Simulation summary

According to hybrid DFT (HSE06), Fe on Al's site in wurtzite AlN (P63mc) (charge -1, spin 2, about Cs symmetry, nucleus: N with 3 Al at 1.84 Å and 1 Fe at 2.08 Å, 2.08 Å from the atom with the most spin) has an isotropic ¹⁴N hfcc of 2.40 MHz, a ¹⁴N dipolar HFCC A_dip (A∥ = A_iso + 2A_dip) of 0.50 MHz, an e²Qq/h (¹⁴N) of -0.23 MHz, a nuclear quadrupole coupling asymmetry η of 0.42, an atomic spin population (Voronoi partitioning) of 0.055 electrons and a net s-electron spin within the atom's projector augmented-wave sphere of 0.003 electrons.